DFT results

* orthorhombic CaCu2 (space group Imma): HSE06 lowest optical-branch frequency at the BZ center (negative for an imaginary mode) 96.47 1/cm